tetragonal ordered BeSe0.5S0.5 in P-4m2 by r2SCAN meta-GGA => density 3.40 g/cm³, energy above competing phases 16 meV/atom, cohesive energy 4.33 eV/atom
Co2GaRh3S8 in R-3m by r2SCAN+rVV10 => density 5.25 g/cm³, energy above competing phases 7 meV/atom, cohesive energy 4.57 eV/atom
L21 ScPt2Sn by r2SCAN meta-GGA => density 12.98 g/cm³, energy above competing phases 97 meV/atom, cohesive energy 5.59 eV/atom, states at Fermi level 0.47 per eV per atom
GeAs4 in R-3m by vdW-DF3-opt2 => density 6.20 g/cm³, energy above competing phases 132 meV/atom, states at Fermi level 0.47 per eV per atom
tetragonal ScMgAl2 in I4/mmm by r2SCAN+rVV10 => density 2.71 g/cm³, energy above competing phases 157 meV/atom, cohesive energy 3.62 eV/atom, states at Fermi level 0.50 per eV per atom
Mg7Ga3 in P63mc by r2SCAN meta-GGA => density 3.02 g/cm³, energy above competing phases 53 meV/atom, cohesive energy 2.14 eV/atom, states at Fermi level 0.30 per eV per atom
tetragonal TlIn3F6 in P4/mmm by r2SCAN+rVV10 => density 6.28 g/cm³, energy above competing phases 205 meV/atom, cohesive energy 3.67 eV/atom, states at Fermi level 0.19 per eV per atom
rhombohedral BiFeO3 in R3c by r2SCAN+U+rVV10 => density 8.42 g/cm³, energy above competing phases -6 meV/atom [measured: density 8.33 g/cm³ (rhombohedral R3c, powder, X-ray density, XRD Rietveld)]
hexagonal Rh3PbSn2 in P-62m by r2SCAN meta-GGA => density 10.47 g/cm³, cohesive energy 4.68 eV/atom, states at Fermi level 0.257 per eV per atom
tetragonal Sc2Ti2MoIn in P4/mmm by DFT (PBEsol) => density 5.79 g/cm³, energy above competing phases 80 meV/atom, states at Fermi level 1.40 per eV per atom
orthorhombic GeICl in Pnma by rev-vdW-DF2 => density 4.32 g/cm³, energy above competing phases 15 meV/atom
LiCa3Y4Ir16 in P-43m by r2SCAN meta-GGA => density 14.00 g/cm³, energy above competing phases 1 meV/atom, cohesive energy 6.42 eV/atom, states at Fermi level 0.77 per eV per atom
wurtzite ammonium fluoride by rev-vdW-DF2 => density 0.99 g/cm³, energy above competing phases -32 meV/atom [measured: density 1.009 g/cm³ (solid, 298 K, hexagonal)]
orthorhombic Rb2AgGaAs2 in Ibam by r2SCAN+rVV10 => density 5.15 g/cm³, energy above competing phases 45 meV/atom, cohesive energy 2.80 eV/atom
CuCd3AlTe5 in C2221 by r2SCAN+rVV10 => density 5.64 g/cm³, energy above competing phases 14 meV/atom, cohesive energy 2.89 eV/atom
HgV2O6 in Pbcn by r2SCAN+D4 => density 6.51 g/cm³, energy above competing phases 26 meV/atom